Computed values

crystal  symmetry  theory  result
orthorhombic C8H12N2NiO4S  Pmc21  r2SCAN+rVV10  average volume of nitrogen atoms by Bader partitioning 11.5 Å^3; average volume of hydrogen atoms by Bader partitioning 5.5 Å^3; average volume of nickel atoms by Bader partitioning 9.3 Å^3; average volume of carbon atoms by Bader partitioning 10.3 Å^3; average volume of oxygen atoms by Bader partitioning 14.4 Å^3; average volume of sulfur atoms by Bader partitioning 3.5 Å^3
monoclinic Ac2MgSnO6  P21/c  r2SCAN  average volume of magnesium atoms by Bader partitioning 4.5 Å^3; average volume of actinium atoms by Bader partitioning 20.6 Å^3; average volume of tin atoms by Bader partitioning 9.4 Å^3; average volume of oxygen atoms by Bader partitioning 13.3 Å^3